First-principles data

crystal  space group  case  functional  remark  result
Mg3BN3 (magnesium boronitride)  P4/mmm, No. 123  -  PBEsol  -  formation energy -0.9 eV per atom
Pd3Sn  Pmmn, No. 59  on the lattice of Cu3Sn  HSE06  without LO-TO splitting  highest zone-center phonon 273 cm⁻¹
LiAgPb2Br6  R3, No. 146  -  PBEsol  -  electron effective mass 1.09 electron masses
CaBaTi2O6  Amm2  -  r2SCAN  without LO-TO splitting  highest zone-center phonon 799 cm⁻¹
BaSeSO6  R3, No. 146  -  optB88-vdW  -  electron effective mass 1.62 electron masses
Zr2S2SeTe  P3m1, No. 156  +0.5% biaxial strain in the (0001) plane  OFR2  -  density of states within about 0.2 eV of the Fermi level 0.241 states/eV per atom
HfTiCu  I4mm, No. 107  +3% uniaxial strain along [100]  PBEsol  -  density of states within about 0.2 eV of the Fermi level 0.629 states/eV per atom; mean Fermi velocity 3.239 10⁵ m/s; energy relative to the unstrained cell 6.055 meV/atom; uniaxial stress, positive in tension 3.979 GPa
Mg4CuGa  I422, No. 97  -3% biaxial strain in the (100) plane  PBEsol  -  volume 18 Å³ per atom
SrRhO6I  P312  -  mTASK  -  electron effective mass 1.62 electron masses
TlSnGaF6  P3, No. 143  -  PBEsol  -  shear modulus (Hill average) 9.59 GPa; Young's modulus (Hill average) 24.20 GPa; elastic constant C11 46.06 GPa; elastic constant C12 28.11 GPa; elastic constant C13 6.84 GPa
YV2Sn2  I4/mmm, No. 139  on the lattice of YV2Ge2  AM05  -  calculated band gap 0.0 eV
BaCuAs  P-6m2, No. 187  on the lattice of BaPdAs  r2SCAN  without LO-TO splitting  highest zone-center phonon 160 cm⁻¹